First-principles data

When a freestanding 5.38 nm thick membrane with (001) surface orientation, made of Al3Zr (space group #139) (D0_23 structure, 37-layer slab, both surfaces Al-terminated, cut plane 2.14 Å above the next mixed Al/Zr layer) is calculated with RPBE on rescaled r²SCAN geometries (remark: this method missed its lab check on elements' work functions), the Φ is 4.11 eV. When the reaction O-Sb(OEt)2* + H → O-Sb(OEt)(OCHMe)* + H2 (hydrogen abstraction by a radical; following O-H* + Sb(OEt)3 → O-Sb(OEt)2* + EtOH; the grafted Sb is bonded to one O of the surface) on silanol-terminated SiO2(101) in the α-cristobalite structure, αOH = 4.9 OH/nm² (single silanols only) (slab model with a 1.63 nm² lateral cell) is calculated with rev-vdW-DF2//r²SCAN+rVV10 (remark: not checked against measurements), the ΔE_ads before reaction (negative if bound) is -0.08 eV, the reaction energy after desorption of the gaseous product, relative to the separated reactants is -0.57 eV, the reaction energy to the adsorbed product state, referenced to the separated reactants, before desorption is -0.63 eV and the energy needed to release the adsorbed product into the gas phase is 0.06 eV. We ran r²SCAN on a Si vacancy with added 2 H near the interface of SiO2 on the polar faces of 4H-SiC (distance from interface 1 0.7 Å, within 4H-SiC, (0001) Si-face in contact with SiO2) (remark: one site in one model; the same calculation in HSE06 missed its lab check) and found that its Fermi level above the 4H-SiC VBM at which charge states -1 and -2 have equal formation energy is 1.49 eV. When the (N_{O} + Ti_{Hf}) complex in HfO2 (space group #29) (charge 0, spin 1/2, on the O site with 3 Hf at a mean 2.10 Å, about C1 symmetry, nucleus: Ti with 1 N at 1.94 Å and 6 O at 2.03 to 2.28 Å, part of the defect, 1.94 Å from the atom with the most spin) is calculated with HSE06 (remark: transition-metal guests' couplings missed their lab check; this charge is never the stable one; the electron may be partly the host's own), the ⁴⁷Ti hyperfine matrix eigenvalue with the smallest absolute value is 3.85 MHz, the principal value of A(⁴⁷Ti) with the second-largest magnitude is 4.56 MHz, the largest-magnitude principal value of the ⁴⁷Ti hyperfine tensor is 5.27 MHz and the core-polarization (CP) term of the ⁴⁷Ti contact hyperfine interaction is -1.58 MHz. We ran r²SCAN-D4/SMD//B3LYP-D4 on the wet-etch reaction in which aqueous NH2O⁻ breaks the Ge-Ge bond of germanium modeled as a GeH(GeH3)(OH)-GeH3 cluster (associative pathway, 3 additional explicit waters, etchant concentration 1 mol/L) (remark: this method missed its lab check; the change with temperature is unreliable; ωB97M-V's barriers for Ge and SiGe are far above those from measured etch rates) and found that its decadic logarithm of the Eyring–Polanyi rate per bond in s⁻¹ at 80 °C with etchant at 1 mol dm⁻³ is 1.3. We ran rev-vdW-DF2 on chd adsorbed on Rh(111) precovered with 1.3 hfac per nm² (1.57 nm² cell, chd: 1,3-cyclohexadiene, hfac: hexafluoroacetylacetonate) and found that its sum of net atomic Bader charges over the adsorbate is 0.04 e, its Δφ on adsorption is -0.54 eV and its top harmonic vibrational frequency of the adsorbed species is 3030 1/cm. When the reaction H2O* → OH* + H* on Mo(110) precovered with 1.1 PhMe per nm² (1.75 nm² cell) is calculated with r²SCAN+rVV10//rev-vdW-DF2 (remark: the same calculation in rev-vdW-DF2 missed its lab check on clean surfaces' barriers; any barrier to entering the layer is left out), the apparent activation energy relative to the gas-phase reactant is -0.35 eV. We ran r²SCAN on a Ga atom (bonded to 4 O; 3.77 Å from the defect) at interstitial H (charge -1; as a hydroxyl; nearest metals Ga at 2.6 Å, In at 2.7 Å, In at 2.8 Å, In at 3.0 Å and In at 3.4 Å) in amorphous indium gallium zinc oxide with an atomic ratio of In:Ga:Zn = 3:2:1 (remark: not checked against measurements; a learned potential made the glass; it may ionize in a larger cell; metals trap two of the electrons, and in HSE06 such forms are almost never as stable as charge +1; without the cell's charged background, about 0.2 eV higher per unit of positive charge; with the core hole its sign may differ) and found that its initial-state contribution to the Ga 1s binding energy shift from the average over Ga atoms in the defect-free film is -0.27 eV and its defect-induced initial-state shift in the Ga 1s binding energy of the same atom is -0.18 eV.